Calculated properties

Formula & Space group & Functional & Volume [Å³ per atom] \\
\hline
monoclinic Al1 As1 Ga2 In1 Sb3 & Cm & r²SCAN & 28.8 \\